Zr2CO (R-3m) / r2SCAN+SOC / resistivity times mean free path, ρλ (in the basal plane) 9.611 10⁻¹⁶ Ω m² / resistivity times mean free path, ρλ (along c) 30.40 10⁻¹⁶ Ω m²